First-principles data

MgIr4Si6 [I-42m] was studied in DFT-r2SCAN, where its mean interband ε2 from 800 to 2500 nm equals 13.

Within DFT-r2SCAN, monoclinic La1 N3 Nb1 Zr1 [No. 11] is found to have a mean interband ε2 from 800 to 2500 nm of 16.

tetragonal B2 Ru5 Sb1 Sc2 [No. 127] was studied in DFT-r2SCAN, where its mean interband ε2 from 800 to 2500 nm equals 29.

Nb2WB2 [P4/mbm] was studied in DFT-r2SCAN, where its mean interband ε2 from 800 to 2500 nm equals 43.

Within DFT-r2SCAN, La2IrPtIn4 [Amm2] is found to have a mean interband ε2 from 800 to 2500 nm of 26.

Within DFT-r2SCAN, hexagonal Ce1 Ga1 Ni1 [No. 189] is found to have a mean interband ε2 from 800 to 2500 nm of 43.

orthorhombic Cu1 Pd2 Pt1 [No. 65] was studied in DFT-r2SCAN, where its mean interband ε2 from 800 to 2500 nm equals 41.

Within DFT-r2SCAN, La2AuGe3 [Fmmm] is found to have a mean interband ε2 from 800 to 2500 nm of 28.

Within DFT-r2SCAN, orthorhombic Cu2 Ga3 Ni1 Sc2 Zr1 [No. 38] is found to have a mean interband ε2 from 800 to 2500 nm of 28.

Within r2SCAN+rVV10, monoclinic Co1 Pt3 Te8 [No. 12] is found to have a mean interband ε2 from 800 to 2500 nm of 31.

tetragonal Ag4 Ba2 Bi3 Sb1 [No. 115] was studied in r2SCAN+rVV10, where its mean interband ε2 from 800 to 2500 nm equals 14.

La3Rh7P4 [C2/m] was studied in DFT-r2SCAN, where its mean interband ε2 from 800 to 2500 nm equals 31.

monoclinic Ge1 La4 S2 Se1 [No. 10] was studied in r2SCAN+rVV10, where its mean interband ε2 from 800 to 2500 nm equals 5.5.

orthorhombic B4 Fe1 Sc1 [No. 55] was studied in DFT-r2SCAN, where its mean interband ε2 from 800 to 2500 nm equals 26.

Within DFT-r2SCAN, orthorhombic Ir1 Pd5 Zn6 [No. 65] is found to have a mean interband ε2 from 800 to 2500 nm of 25.

tetragonal P1 Si1 Ti4 [No. 124] was studied in DFT-r2SCAN, where its mean interband ε2 from 800 to 2500 nm equals 36.